formula  symmetry  functional  density [g/cm3]  energy above the convex hull of competing phases [meV per atom]  cohesive energy E_c [eV atom⁻¹]
NaB2F7  #9  DFT-PBE  1.94  10  5.06